DFT results

DFT (PBE) run on (112̄0)-oriented wurtzite SeZn surface in P6₃mc, No. 186, d_slab = 11.9 Å (remark: doubtful: it includes the strain energy of another functional's geometry) finished: surface energy σ = 0.26 J m⁻² [measured: SeZn (F-43m): surface energy 0.6 J/m² ((110) face, fracture energy, fracture experiments)]
PET-MAD-S 1.6 (machine-learned potential) run on (001)-oriented rock-salt ClNa surface in Fm3̄m, No. 225, d_slab = 8.4 Å finished: surface energy σ = 0.20 J m⁻² [measured: surface energy 0.3 J/m² ((001) face, extrapolated to 0 K, cleavage or contact angle)]
DFT (PBEsol) run on (101̄0)-oriented trigonal MnPdTe₂ surface in P3̄m1, No. 164, d_slab = 7.1 Å finished: surface energy σ = 0.52 J m⁻²
PBE+D3(BJ) run on (0001)-oriented trigonal In₂Li surface in P3̄m1, No. 164, d_slab = 21.7 Å (remark: doubtful: it includes the strain energy of another functional's geometry) finished: surface energy σ = 0.82 J m⁻²
DFT (LDA) run on (010)-oriented monoclinic CdHg₂Te₅Zn₂ surface in Cm, No. 8, d_slab = 8.8 Å finished: surface energy σ = 0.32 J m⁻²
optB88-vdW run on (112̄0)-oriented rhombohedral LiS₂Sc surface in R3̄m, No. 166, d_slab = 5.5 Å (remark: doubtful: it includes the strain energy of another functional's geometry) finished: surface energy σ = 1.23 J m⁻²
PET-OMat-S (machine-learned potential) run on TeSe in P4/mmm, (110) surface, 11.6 Å film finished: surface energy σ = 0.15 J m⁻²
PET-MAD-S 1.6 (machine-learned potential) run on (112̄0)-oriented rhombohedral GaInO₄Zn surface in R3m, No. 160, d_slab = 5.0 Å finished: surface energy σ = 1.37 J m⁻²
PET-OMat-S (machine-learned potential) run on (110)-oriented tetragonal C₂NbSiTa₂ surface in I4mm, No. 107, d_slab = 6.6 Å finished: surface energy σ = 1.64 J m⁻²
PET-OMat-S (machine-learned potential) run on NiIn2 in I4/mcm, (101) surface, 4.2 Å film finished: surface energy σ = 0.67 J m⁻²
r²SCAN+rVV10 run on (112̄0)-oriented rhombohedral MgN₂Ru surface in R3m, No. 160, d_slab = 8.2 Å (remark: doubtful: it includes the strain energy of another functional's geometry) finished: surface energy σ = 0.83 J m⁻²
DFT (PBE) run on (010)-oriented monoclinic ordered Cd₀.₂₅Zn₀.₇₅O surface in Cm, No. 8, d_slab = 6.6 Å (remark: doubtful: it includes the strain energy of another functional's geometry) finished: surface energy σ = 0.95 J m⁻²